[HISS] beta-Ga2O3 (C2/m), F on O's site next to a vacancy of Ga, on the Ga site with 4 O neighbours at a mean 1.84 Å and the O site with 3 Ga neighbours at a mean 1.91 Å, net spin 2 μB at charge 0 and 1 μB at charge -1 (remark: such values missed their lab check): reorganisation energy λ for q = 0, starting at the q = -1 equilibrium geometry = 1.35 eV, Huang–Rhys factor in charge state 0, starting from the geometry of charge state -1 = 34, energy of the effective phonon mode at charge 0, 1D configuration coordinate for the 0/-1 transition = 35 meV, reorganisation energy λ for q = -1, starting at the q = 0 equilibrium geometry = 1.65 eV, Huang–Rhys factor in charge state -1, starting from the geometry of charge state 0 = 39, energy of the effective phonon mode at charge -1, 1D configuration coordinate for the 0/-1 transition = 39 meV
[DD-r²SCAN] diamond cubic Si, substitutional Al neighboring substitutional S, net spin 0 μB at charge +1 and 1 μB at charge 0 (remark: such values missed their lab check): reorganisation energy λ for q = +1, starting at the q = 0 equilibrium geometry = 0.29 eV, Huang–Rhys factor in charge state +1, starting from the geometry of charge state 0 = 10, energy of the effective phonon mode at charge +1, 1D configuration coordinate for the +1/0 transition = 28 meV, reorganisation energy λ for q = 0, starting at the q = +1 equilibrium geometry = 0.08 eV, Huang–Rhys factor in charge state 0, starting from the geometry of charge state +1 = 4.5, energy of the effective phonon mode at charge 0, 1D configuration coordinate for the +1/0 transition = 18 meV
[r2SCAN] wurtzite AlN (P63mc), P on Al's site, net spin 1 μB at charge -3 and 0 μB at charge -4 (remark: one charge is never the lowest (negative U); an unsure charge correction; one charge would lose its carrier to a band; such values missed their lab check): reorganisation energy λ for q = -3, starting at the q = -4 equilibrium geometry = 0.79 eV, Huang–Rhys factor in charge state -3, starting from the geometry of charge state -4 = 14, energy of the effective phonon mode at charge -3, 1D configuration coordinate for the -3/-4 transition = 49 meV, reorganisation energy λ for q = -4, starting at the q = -3 equilibrium geometry = 0.83 eV, Huang–Rhys factor in charge state -4, starting from the geometry of charge state -3 = 14, energy of the effective phonon mode at charge -4, 1D configuration coordinate for the -3/-4 transition = 50 meV
[HSE06] monoclinic HfO₂, Ba on the Hf site neighboring Ta on the Hf site, net spin 1 μB at charge -2 and 2 μB at charge -3 (remark: the spin is unsure; the pair isn't bound at some charges; such values missed their lab check): reorganisation energy λ for q = -2, starting at the q = -3 equilibrium geometry = 0.82 eV, Huang–Rhys factor in charge state -2, starting from the geometry of charge state -3 = 18, energy of the effective phonon mode at charge -2, 1D configuration coordinate for the -2/-3 transition = 37 meV, energy of the effective phonon mode at charge -3, 1D configuration coordinate for the -2/-3 transition = 35 meV